Simulation summary

Within DFT (PBE), wurtzite aluminium antimonide (at the lattice parameters of GaSb) is found to have an isotropic aggregate VS of 2.629 km s⁻¹ and a Debye temperature ΘD from the average sound velocity of 280.3 K. Measurements on unstrained AlSb (F-43m) find a transverse speed of sound of 2.84 km/s. Measurements on unstrained AlSb (zincblende, F-43m) find a Debye temperature of 292 K (300 K).
TiAl2 (I4/mmm, No. 139) was studied in DFT (PBE), where its isotropic aggregate VS equals 3.117 km s⁻¹ and its Debye temperature ΘD from the average sound velocity equals 411.7 K.
Within PET-MAD-S 1.6 (machine-learned potential), Ge (germanium) is found to have an isotropic aggregate VS of 2.618 km s⁻¹ and a Debye temperature ΘD from the average sound velocity of 304.3 K. Experimentally, it has a transverse speed of sound of 3.207 km/s (cubic, 0 K) and a Debye temperature of 360 K (diamond, mean value).
Within DFT (PBEsol), Y2ScInN4 (Cm) is found to have an isotropic aggregate VS of 4.085 km s⁻¹ and a Debye temperature ΘD from the average sound velocity of 572.4 K.